DFT results

formula & system & method & remark & result \\
\hline
H-terminated Si(110) & reaction GeH2(g) + H* → GeH3* (insertion in a surface bond) at a surface Si atom, 1.25 nm² supercell & transition-state theory on rev-vdW-DF2//r²SCAN+rVV10 & not checked against measurements & log10 of the rate constant of crossing the barrier in s⁻¹ (from the adsorbed state, 400 °C) 11.1; log10 of the rate constant of crossing the barrier in s⁻¹ (from the adsorbed state, 600 °C) 11.5; log10 of the rate constant of crossing the barrier in s⁻¹ (from the adsorbed state, 800 °C) 11.8; log10 of the rate constant of crossing the barrier in s⁻¹ (from the adsorbed state, 1000 °C) 12.0 \\
clean (10$\bar{1}$0) face of GaN & reaction AlCl3(g) → AlCl2* + Cl* (dissociative adsorption; AlCl2 goes to the N atom and Cl to the Ga atom) at two top atoms that surface each other across a trough (bare Ga and bare N), 1.32 nm² supercell & transition-state theory on RPBE//r²SCAN+rVV10 & r2SCAN+rVV10 missed its lab check on barriers & log10 of the rate constant of crossing the barrier in s⁻¹ (from the adsorbed state, 700 °C) 11.3; log10 of the rate constant of crossing the barrier in s⁻¹ (from the adsorbed state, 900 °C) 11.4; log10 of the rate constant of crossing the barrier in s⁻¹ (from the adsorbed state, 1100 °C) 11.5 \\